Simulation summary

Crystal  Space group  System  Theory  Remark  Result
Sr2PtZn  P21/m  (100) surface, 11.5 Å film  r2SCAN+SOC  doubtful  density of states N(E) averaged over approximately E_F ± 0.2 eV 0.454 states/eV per atom
monoclinic Ni₃Sn₂Sb₂  Cm  -  r²SCAN  -  density of states N(E) averaged over approximately E_F ± 0.2 eV 0.402 states/eV per atom
cubic Rh₆Al₂B  Fm-3m  -  PBEsol  -  density of states N(E) averaged over approximately E_F ± 0.2 eV 0.702 states/eV per atom; VRH shear modulus G 101.8 GPa; Young's modulus (Voigt–Reuss–Hill average) 267.7 GPa; C11 345.1 GPa; C12 188.4 GPa; C44 121.3 GPa
YNiIn2  Cmcm  (001) surface, 14.5 Å film  LDA  -  density of states N(E) averaged over approximately E_F ± 0.2 eV 0.735 states/eV per atom
hexagonal Hf₃Ti₃GeSi₂ (10-10) surface  P-62m  18.1 Å film  r²SCAN  -  density of states N(E) averaged over approximately E_F ± 0.2 eV 0.713 states/eV per atom
DySe  Fm-3m  -  r²SCAN  -  density of states N(E) averaged over approximately E_F ± 0.2 eV 3.212 states/eV per atom; average band velocity magnitude at E_F 0.648 10⁵ m/s; spin polarization ratio near the Fermi energy -91.56 %; highest spin magnetic moment among all atomic sites 4.292 μB
Ti₃WRu₂  -  (110) thin film, about 9 Å thick  MS-B86bl  -  density of states N(E) averaged over approximately E_F ± 0.2 eV 1.003 states/eV per atom
rhombohedral PtPdSi₄ (11-20) surface  R-3m  8.2 Å film  PBEsol  -  density of states N(E) averaged over approximately E_F ± 0.2 eV 0.228 states/eV per atom
rhombohedral Sc₂Au₄ZnGa  R-3m  -  HSE06  -  density of states N(E) averaged over approximately E_F ± 0.2 eV 0.377 states/eV per atom
hexagonal MnSn (10-10) surface  P6/mmm  7.7 Å film  HSE06  -  density of states N(E) averaged over approximately E_F ± 0.2 eV 0.507 states/eV per atom; spin polarization ratio near the Fermi energy -33.24 %; highest spin magnetic moment among all atomic sites 4.176 μB
tetragonal MgAu₇Al₂ (1 1 0) surface  I4/mmm  6.4 Å film  HSE06  doubtful  density of states N(E) averaged over approximately E_F ± 0.2 eV 0.245 states/eV per atom
MgPtIn  -  (110) thin film, about 11 Å thick, with Pb for the outermost In  PBEsol  -  density of states N(E) averaged over approximately E_F ± 0.2 eV 0.486 states/eV per atom
hexagonal La₂RuCo₃ (10-10) surface  P6₃/mmc  13.3 Å film  PBEsol  -  density of states N(E) averaged over approximately E_F ± 0.2 eV 1.186 states/eV per atom; spin polarization ratio near the Fermi energy -14.24 %; highest spin magnetic moment among all atomic sites 1.219 μB
La₈PtAu₂  -  (110) thin film, about 10 Å thick (on the ordered crystal's own axes)  r²SCAN  -  density of states N(E) averaged over approximately E_F ± 0.2 eV 1.214 states/eV per atom
tetragonal NbSn₂ (1 0 1) surface  I4/mcm  6.5 Å film  PBEsol  doubtful: the cells may differ in a second way, such as a distortion that only some of them made, so their differences needn't come from the stated change  density of states N(E) averaged over approximately E_F ± 0.2 eV 0.772 states/eV per atom
trigonal YCu₃P₂  P-3m1  -  LDA  -  density of states N(E) averaged over approximately E_F ± 0.2 eV 0.086 states/eV per atom
hexagonal Nb₂IrCo₃ (10-10) surface  P6₃/mmc  12.3 Å film  HSE06  -  density of states N(E) averaged over approximately E_F ± 0.2 eV 0.661 states/eV per atom
Ag  Fm-3m  (311) surface, 12.2 Å film  r²SCAN  -  density of states N(E) averaged over approximately E_F ± 0.2 eV 0.255 states/eV per atom
V2AuS4  Imm2  (100) surface, 6.3 Å film  WC  -  density of states N(E) averaged over approximately E_F ± 0.2 eV 0.380 states/eV per atom
PdAuSnSb  -  (11-20) thin film, about 8 Å thick, with Pb for the outermost Sn  r²SCAN  -  density of states N(E) averaged over approximately E_F ± 0.2 eV 0.424 states/eV per atom
ScV2  I4/mmm  -  MS1  -  density of states N(E) averaged over approximately E_F ± 0.2 eV 0.893 states/eV per atom; average band velocity magnitude at E_F 2.996 10⁵ m/s
Cs2NaFeH6  P-3m1  (11-20) surface, 6.2 Å film  PBEsol  -  density of states N(E) averaged over approximately E_F ± 0.2 eV 0.602 states/eV per atom; spin polarization ratio near the Fermi energy -100 %; highest spin magnetic moment among all atomic sites 0.877 μB
orthorhombic NbIrB₃  Cmcm  -  PBEsol  -  density of states N(E) averaged over approximately E_F ± 0.2 eV 0.260 states/eV per atom
Pd2AuIn2  P4/mbm  (100) surface, 7.4 Å film  r²SCAN  -  density of states N(E) averaged over approximately E_F ± 0.2 eV 0.361 states/eV per atom
monoclinic Pd₅Ag₇ (1 0 0) surface  C2/m  6.4 Å film  PBEsol  doubtful  density of states N(E) averaged over approximately E_F ± 0.2 eV 0.491 states/eV per atom
cubic ScRhCoIn (1 1 0) surface  F-43m  6.6 Å film  HSE06  doubtful  density of states N(E) averaged over approximately E_F ± 0.2 eV 0.386 states/eV per atom
hexagonal V₄AgGaC₂ (11-20) surface  P-6m2  7.2 Å film  r²SCAN  -  density of states N(E) averaged over approximately E_F ± 0.2 eV 0.733 states/eV per atom
BaCu2Al  P63/mmc  (10-10) surface, 7.4 Å film  PBEsol  -  density of states N(E) averaged over approximately E_F ± 0.2 eV 0.544 states/eV per atom
orthorhombic Ag₂Te₃ (0 0 1) surface  Immm  9.9 Å film  r2SCAN+SOC  doubtful  density of states N(E) averaged over approximately E_F ± 0.2 eV 0.228 states/eV per atom
CuSn2  Fm-3m  (111) surface, 7.4 Å film  PBEsol  doubtful  density of states N(E) averaged over approximately E_F ± 0.2 eV 0.452 states/eV per atom
tetragonal MgSc₂Co (1 1 0) surface  P4/mmm  4.4 Å film  PBEsol  -  density of states N(E) averaged over approximately E_F ± 0.2 eV 1.121 states/eV per atom; highest spin magnetic moment among all atomic sites 0.000 μB
cubic TiRu₂Ge (1 1 0) surface  Fm-3m  10.6 Å film  r2SCAN+SOC  -  density of states N(E) averaged over approximately E_F ± 0.2 eV 0.426 states/eV per atom